Simulation summary

With rev-vdW-DF2, we obtain for Al(CH3)2ClI* + ZrI3* → Zr(CH3)I3* + Al(CH3)ClI* over Al-terminated ZrAl3(110) in the D0_23 structure (remark: the barrier may be too low, as DFT didn't follow the whole path) an Al-C bond length in the transition state (breaking bond) of 3.27 angstrom, a carbon-zirconium distance in the activated complex (bond being formed) of 2.62 angstrom, an imaginary frequency of the transition state (magnitude, rigid slab) of 30 cm-1, a net Bader charge of the adsorbate at the transition state of -1.22 e and a ΔZPE‡ (forward) of -0.01 eV. Calculations on the reaction Al(N(CH3)2)(Cp)* → Al(N(CH3)2)* + (Cp)* on Al/Cu-terminated θ-CuAl2(101) with rev-vdW-DF2 yield an Al-C bond length in the transition state (breaking bond) of 3.00 angstrom, an imaginary frequency of the transition state (magnitude, rigid slab) of 44 cm-1, a net Bader charge of the adsorbate at the transition state of -0.59 e and a ΔZPE‡ (forward) of -0.04 eV.